Calculations on Ta2W4Ti (R-3m) with r2SCAN yield a phonon-limited basal-plane resistivity at room temperature of 14.45 micro-ohm cm, a c-axis ρe-ph at room temperature of 14.36 micro-ohm cm, a λep of 0.538 and an electronic mean free path at room temperature of 5.642 nm.
With PBEsol, we obtain for Cu2Ru (I4/mmm, #139) a phonon-limited basal-plane resistivity at room temperature of 12.28 micro-ohm cm, a c-axis ρe-ph at room temperature of 37.25 micro-ohm cm, a λep of 0.784 and an electronic mean free path at room temperature of 5.755 nm.